{"formula": "Al3Ge2", "sg": "P4/mbm", "xc": "MACE-MPA-0 (machine-learned potential)", "softest optical mode frequency at q = 0 (negative if unstable) [cm-1]": 34.00}
{"formula": "NbMoTe4", "case": "sheet, +0.5% biaxial strain in its plane", "xc": "DFT-PBEsol", "calculated energy gap [eV]": 0.00}
{"formula": "In2TeS", "sg": "P2/m", "xc": "DFT-PBEsol", "remark": "doubtful: it includes the strain energy of another functional's geometry", "energy relative to the ordered Pmn21 structure [meV/atom]": -1.256}
{"formula": "GaAl4Sb5", "sg": "I-4", "xc": "DFT-PBE", "volume per atom [Å³ per atom]": 30.2}
{"formula": "AgZn2GaO4", "sg": "P2/m", "case": "P = 4 GPa", "xc": "DFT-PBEsol", "reciprocal of the direction-averaged inverse hole effective mass [m_e]": 0.578}
{"formula": "HfTi3AlN3", "sg": "P-3m1", "case": "+2.4% [0001] uniaxial strain", "xc": "PET-OMat-S (machine-learned potential)", "total energy per atom referenced to zero strain [meV/atom]": 5.413, "uniaxial stress (tension positive) [GPa]": 6.120}
{"formula": "FeCo2Ni", "sg": "Cmmm", "xc": "DFT-PBE", "maximum distance from Fe to its first-shell neighbors [Å]": 2.508}
{"formula": "PtPd2Ni3Si3", "sg": "Amm2", "xc": "r2SCAN+rVV10", "near-Fermi-level density of states (DOS, window half-width ≈ 0.2 eV) [states/eV per atom]": 0.239}
{"formula": "alpha-GaPO4", "case": "-1.5% uniaxial deformation along [11-20], cell otherwise fixed", "xc": "DFT-PBE", "remark": "doubtful", "reciprocal of the direction-averaged inverse hole effective mass [m_e]": 7.321}
{"formula": "Ta2FeNiS2", "sg": "Pm", "xc": "DFT-PBE", "average distance from the Ta site to its 8 nearest neighbors [Å]": 2.618}
{"formula": "Pb2SnTiO6", "sg": "R3m", "case": "-0.8% [0001] uniaxial strain", "xc": "PET-OMat-S (machine-learned potential)", "volume per atom [Å³ per atom]": 13.5}
{"formula": "Au2Se3", "sg": "Fdd2", "xc": "DFT-r2SCAN", "remark": "doubtful", "E_form [eV per atom]": -0.03}
{"formula": "MoS3", "case": "sheet", "xc": "DFT-PBEsol", "valence band maximum below the vacuum level [eV]": 6.08}
{"formula": "Fe3Cu5", "sg": "Pmm2", "xc": "EAM (force field)", "volume per atom [Å³ per atom]": 11.9}
{"formula": "GeSiO4", "sg": "P21", "case": "(001) biaxial strain, ε_∥ = -1.5%, ε_⊥ = 0", "xc": "rVV10", "remark": "doubtful: it includes the strain energy of another functional's geometry", "total energy per atom referenced to zero strain [meV/atom]": -1.421}
{"formula": "ferroelectric CsH2PO4", "case": "(001) biaxial strain, ε = -0.8%", "xc": "PBE+D3(BJ)", "calculated energy gap [eV]": 5.50}